Calculated properties

Q: What does HSE06 hybrid DFT give for NiAs-type niobium monosulfide?
A: The density of states within about 0.4 eV of the Fermi energy is 0.510 states/eV per atom.

Task: estimate the optB88-vdW result for AlPd3Pt4 [C2/m].
Answer: density of states within about 0.4 eV of the Fermi energy 0.947 states/eV per atom